crystal & symmetry & method & result \\
\hline
CRe$_3$ & P$\bar{6}$m2 & HSE06 hybrid DFT & electronic DOS in a window of about ±0.4 eV centered on the Fermi energy 0.295 states/eV per atom; highest zone-center phonon frequency of the computed cell 699.9 cm^-1 \\
Al$_5$InN$_6$ & P31m & r2SCAN meta-GGA & atomic volume 11.1 Å³ per atom \\